Simulation summary

orthorhombic RbCN in Pmmn, at the lattice parameters of KCN
functional: DFT-PBEsol
calculated Eg (direct): 5.024 eV

rhombohedral barium metatitanate in R3m, +0.5% axial strain in the [11-20] direction
functional: DD-PBE0
calculated Eg (direct): 4.097 eV
measured: unstrained BaTiO3 (tetragonal, P4mm): smallest direct gap = 3.05 eV (single crystal, 298 K, from k^2 extrapolation, optical absorption edge)

rhombohedral LaAuO2 in R-3m, (0001) biaxial strain, ε = +0.5%
functional: DD-r2SCANH
calculated Eg (direct): 4.527 eV

monoclinic Sr4P2ClBr in P2/m
functional: r2SCAN+D3(BJ)-ATM
calculated Eg (direct): 1.758 eV